Calculated properties

According to HSE06, tetragonal SnPb$_2$O$_4$ [#139] (at 12 GPa) has a lattice parameter a of 3.961 Å, a cell length c of 12.51 Å, a ρ of 10.11 g/cm³, a mean nearest-neighbour distance of 2.096 Å and an avg. NN distance at the Sn site (6 neighbors) of 2.004 Å.